Simulation summary

compound; case; method; remark; result
amorphous O-Ta (28.6 at.% Ta, balance O); substitutional Ce impurity at the Ta site (Ce_{Ta}), mean over sites; r2SCAN meta-GGA; "the same calculation in HSE06 failed its lab check; a learned potential made the glass"; "(0/−) thermodynamic transition level above the valence band edge 0.36 eV; (−/2−) thermodynamic transition level above the valence band edge 2.82 eV"
amorphous O-Si (33.3 at.% Si, balance O); substitutional S impurity at the Si site (S_{Si}), mean over sites; HSE06 hybrid DFT; "this method failed its lab check; a learned potential made the glass; HSE06 spreads holes too much in silica"; "(2+/+) thermodynamic transition level above the valence band edge 2.97 eV; (2+/+) thermodynamic transition level below the conduction band edge 4.52 eV; (+/0) thermodynamic transition level above the valence band edge 2.14 eV; (+/0) thermodynamic transition level below the conduction band edge 5.35 eV; (0/−) thermodynamic transition level above the valence band edge 5.65 eV; (0/−) thermodynamic transition level below the conduction band edge 1.85 eV"
amorphous O-In (40 at.% In, balance O); substitutional Pt impurity at the In site (Pt_{In}), mean over sites; HSE06 hybrid DFT; "this method failed its lab check; a learned potential made the glass; only 2 of 6 sites gave a value"; "(−/2−) thermodynamic transition level above the valence band edge 3.52 eV; (−/2−) thermodynamic transition level below the conduction band edge -1.37 eV; (2−/3−) thermodynamic transition level above the valence band edge 2.95 eV; (2−/3−) thermodynamic transition level below the conduction band edge -0.80 eV; (−/3−) thermodynamic transition level above the valence band edge 3.24 eV; (−/3−) thermodynamic transition level below the conduction band edge -1.08 eV"
amorphous O-Al-Hf (25 at.% Al and 12.5 at.% Hf, balance O); substitutional Mo impurity at the Al site (Mo_{Al}), mean over sites; r2SCAN meta-GGA; "the same calculation in HSE06 failed its lab check; a learned potential made the glass"; "(3+/2+) thermodynamic transition level above the valence band edge 0.97 eV; (2+/+) thermodynamic transition level above the valence band edge 1.79 eV; (+/0) thermodynamic transition level above the valence band edge 2.64 eV; (0/−) thermodynamic transition level above the valence band edge 3.44 eV"
amorphous Al2O3; Ba on Al's site, mean over sites; HSE06 hybrid DFT; "this method failed its lab check; a learned potential made the glass; the carrier often lies away from the defect"; "(0/−) thermodynamic transition level above the valence band edge 1.23 eV; (0/−) thermodynamic transition level below the conduction band edge 4.24 eV"
amorphous SiN (atomic ratio Si:N = 42.9:57.1); Co interstitial (Co_{i}), mean over sites; HSE06 hybrid DFT; "this method failed its lab check in oxides; a learned potential made the glass"; "(2+/+) thermodynamic transition level above the valence band edge 1.10 eV; (2+/+) thermodynamic transition level below the conduction band edge 3.11 eV; (+/0) thermodynamic transition level above the valence band edge 2.43 eV; (+/0) thermodynamic transition level below the conduction band edge 1.78 eV"
amorphous O-Ti (33.3 at.% Ti, balance O); substitutional H impurity at the O site (H_{O}), mean over sites; HSE06 hybrid DFT; "this method failed its lab check; a learned potential made the glass"; "(+/0) thermodynamic transition level above the valence band edge 3.65 eV; (+/0) thermodynamic transition level below the conduction band edge 0.59 eV"
amorphous TeO2; interstitial Cu, mean over sites; HSE06 hybrid DFT; "this method failed its lab check; a learned potential made the glass"; "(+/−) thermodynamic transition level above the valence band edge 2.43 eV; (+/−) thermodynamic transition level below the conduction band edge 1.49 eV"
amorphous InGaZnO4; Si on Zn's site, mean over sites; r2SCAN meta-GGA; "the same calculation in HSE06 failed its lab check; a learned potential made the glass; only 3 of 6 sites gave a value"; (2+/0) thermodynamic transition level above the valence band edge 2.06 eV
amorphous O-Sn (33.3 at.% Sn, balance O); holes trapped by the film itself, mean over sites; r2SCAN meta-GGA; "the same calculation in HSE06 failed its lab check; a learned potential made the glass"; "(2+/+) thermodynamic transition level above the valence band edge 0.64 eV; (+/0) thermodynamic transition level above the valence band edge 0.17 eV; (2+/0) thermodynamic transition level above the valence band edge 0.40 eV"
amorphous GeO2; interstitial O, mean over sites; r2SCAN meta-GGA; "the same calculation in HSE06 failed its lab check; a learned potential made the glass"; "(+/0) thermodynamic transition level above the valence band edge 0.72 eV; (0/−) thermodynamic transition level above the valence band edge 2.58 eV; (−/2−) thermodynamic transition level above the valence band edge 2.11 eV; (0/2−) thermodynamic transition level above the valence band edge 2.34 eV"
amorphous O-Zr (33.3 at.% Zr, balance O); substitutional Os impurity at the Zr site (Os_{Zr}), mean over sites; r2SCAN meta-GGA; "the same calculation in HSE06 failed its lab check; a learned potential made the glass"; "(2+/+) thermodynamic transition level above the valence band edge 1.00 eV; (+/0) thermodynamic transition level above the valence band edge 1.96 eV; (0/−) thermodynamic transition level above the valence band edge 2.54 eV; (−/2−) thermodynamic transition level above the valence band edge 2.99 eV"
amorphous O-W (25 at.% W, balance O); substitutional H impurity at the O site (H_{O}), mean over sites; r2SCAN meta-GGA; "the same calculation in HSE06 failed its lab check; a learned potential made the glass"; "(+/0) thermodynamic transition level above the valence band edge 2.55 eV; (0/−) thermodynamic transition level above the valence band edge 2.76 eV; (+/−) thermodynamic transition level above the valence band edge 2.66 eV"
amorphous O-La-Al (20 at.% La and 20 at.% Al, balance O); substitutional Zr impurity at the La site (Zr_{La}), mean over sites; HSE06 hybrid DFT; "this method failed its lab check; a learned potential made the glass"; "(+/0) thermodynamic transition level above the valence band edge 4.48 eV; (+/0) thermodynamic transition level below the conduction band edge 0.79 eV; (0/−) thermodynamic transition level above the valence band edge 4.78 eV; (0/−) thermodynamic transition level below the conduction band edge 0.49 eV; (+/−) thermodynamic transition level above the valence band edge 4.63 eV; (+/−) thermodynamic transition level below the conduction band edge 0.64 eV"
amorphous O-Hf-Si-N (18.2 at.% Hf, 18.2 at.% Si and 18.2 at.% N, balance O); substitutional Se impurity at the Si site (Se_{Si}), mean over sites; r2SCAN meta-GGA; "the same calculation in HSE06 failed its lab check in oxides; a learned potential made the glass"; "(2+/+) thermodynamic transition level above the valence band edge 0.32 eV; (+/0) thermodynamic transition level above the valence band edge 0.22 eV; (0/−) thermodynamic transition level above the valence band edge 1.58 eV; (2+/0) thermodynamic transition level above the valence band edge 0.27 eV"
amorphous O-Y (40 at.% Y, balance O); substitutional W impurity at the Y site (W_{Y}), mean over sites; HSE06 hybrid DFT; "this method failed its lab check; a learned potential made the glass"; "(3+/2+) thermodynamic transition level above the valence band edge 2.77 eV; (3+/2+) thermodynamic transition level below the conduction band edge 2.38 eV; (2+/+) thermodynamic transition level above the valence band edge 3.37 eV; (2+/+) thermodynamic transition level below the conduction band edge 1.79 eV; (+/0) thermodynamic transition level above the valence band edge 3.72 eV; (+/0) thermodynamic transition level below the conduction band edge 1.44 eV"
amorphous O-La (40 at.% La, balance O); substitutional Fe impurity at the La site (Fe_{La}), mean over sites; r2SCAN meta-GGA; "the same calculation in HSE06 failed its lab check; a learned potential made the glass"; "(+/0) thermodynamic transition level above the valence band edge 0.80 eV; (0/−) thermodynamic transition level above the valence band edge 2.38 eV; (−/2−) thermodynamic transition level above the valence band edge 3.16 eV"
amorphous Si2N2O; Cd on Si's site, mean over sites; r2SCAN meta-GGA; "the same calculation in HSE06 failed its lab check in oxides; a learned potential made the glass"; "(0/−) thermodynamic transition level above the valence band edge 0.83 eV; (−/2−) thermodynamic transition level above the valence band edge 1.14 eV; (0/2−) thermodynamic transition level above the valence band edge 0.98 eV"
amorphous O-Hf (33.3 at.% Hf, balance O); substitutional P impurity at the Hf site (P_{Hf}), mean over sites; r2SCAN meta-GGA; "the same calculation in HSE06 failed its lab check; a learned potential made the glass"; "(+/0) thermodynamic transition level above the valence band edge 3.71 eV; (0/−) thermodynamic transition level above the valence band edge 1.92 eV; (+/−) thermodynamic transition level above the valence band edge 2.81 eV"
amorphous La2Si2O7; Si on O's site, mean over sites; HSE06 hybrid DFT; "this method failed its lab check; a learned potential made the glass"; "(−/2−) thermodynamic transition level above the valence band edge 4.24 eV; (−/2−) thermodynamic transition level below the conduction band edge 1.60 eV; (2+/0) thermodynamic transition level above the valence band edge 3.77 eV; (2+/0) thermodynamic transition level below the conduction band edge 2.07 eV; (0/2−) thermodynamic transition level above the valence band edge 4.53 eV; (0/2−) thermodynamic transition level below the conduction band edge 1.30 eV"
amorphous O-Al-Si (25 at.% Al and 12.5 at.% Si, balance O); substitutional Cr impurity at the Al site (Cr_{Al}), mean over sites; HSE06 hybrid DFT; "this method failed its lab check; a learned potential made the glass; HSE06 spreads holes too much in silica"; "(2+/+) thermodynamic transition level above the valence band edge 0.24 eV; (2+/+) thermodynamic transition level below the conduction band edge 5.50 eV; (+/0) thermodynamic transition level above the valence band edge 1.62 eV; (+/0) thermodynamic transition level below the conduction band edge 4.12 eV; (0/−) thermodynamic transition level above the valence band edge 3.81 eV; (0/−) thermodynamic transition level below the conduction band edge 1.93 eV"
amorphous Zr2Al2O7; interstitial N, mean over sites; r2SCAN meta-GGA; "the same calculation in HSE06 failed its lab check; a learned potential made the glass"; "(+/0) thermodynamic transition level above the valence band edge 1.45 eV; (0/−) thermodynamic transition level above the valence band edge 1.67 eV; (−/2−) thermodynamic transition level above the valence band edge 2.53 eV; (2−/3−) thermodynamic transition level above the valence band edge 2.01 eV; (+/−) thermodynamic transition level above the valence band edge 1.56 eV; (−/3−) thermodynamic transition level above the valence band edge 2.27 eV"
amorphous O-Zn-Sn (20 at.% Zn and 20 at.% Sn, balance O); substitutional Li impurity at the Zn site (Li_{Zn}), mean over sites; r2SCAN meta-GGA; "the same calculation in HSE06 failed its lab check; a learned potential made the glass"; (0/−) thermodynamic transition level above the valence band edge 0.18 eV
amorphous O-Ga (40 at.% Ga, balance O); substitutional Au impurity at the Ga site (Au_{Ga}), mean over sites; HSE06 hybrid DFT; "this method failed its lab check; a learned potential made the glass"; "(0/2−) thermodynamic transition level above the valence band edge 2.66 eV; (0/2−) thermodynamic transition level below the conduction band edge 1.09 eV"
amorphous O-Hf-Si (16.7 at.% Hf and 16.7 at.% Si, balance O); substitutional Ag impurity at the Hf site (Ag_{Hf}), mean over sites; HSE06 hybrid DFT; "this method failed its lab check; a learned potential made the glass"; "(0/−) thermodynamic transition level above the valence band edge 1.53 eV; (0/−) thermodynamic transition level below the conduction band edge 4.41 eV; (−/2−) thermodynamic transition level above the valence band edge 2.01 eV; (−/2−) thermodynamic transition level below the conduction band edge 3.93 eV; (2−/3−) thermodynamic transition level above the valence band edge 2.27 eV; (2−/3−) thermodynamic transition level below the conduction band edge 3.67 eV"
amorphous AlN; interstitial N, mean over sites; r2SCAN meta-GGA; "the same calculation in HSE06 failed its lab check in oxides; a learned potential made the glass"; "(+/0) thermodynamic transition level above the valence band edge 0.37 eV; (0/−) thermodynamic transition level above the valence band edge 0.59 eV; (−/2−) thermodynamic transition level above the valence band edge 2.11 eV; (2−/3−) thermodynamic transition level above the valence band edge 1.62 eV; (+/−) thermodynamic transition level above the valence band edge 0.48 eV; (−/3−) thermodynamic transition level above the valence band edge 1.87 eV"
amorphous Al-O-N (42.9 at.% O and 14.3 at.% N, balance Al); substitutional C impurity at the O site (C_{O}), mean over sites; HSE06 hybrid DFT; "this method failed its lab check in oxides; a learned potential made the glass"; "(2+/+) thermodynamic transition level above the valence band edge 1.87 eV; (2+/+) thermodynamic transition level below the conduction band edge 2.70 eV; (+/0) thermodynamic transition level above the valence band edge 2.13 eV; (+/0) thermodynamic transition level below the conduction band edge 2.44 eV; (0/−) thermodynamic transition level above the valence band edge 2.64 eV; (0/−) thermodynamic transition level below the conduction band edge 1.93 eV"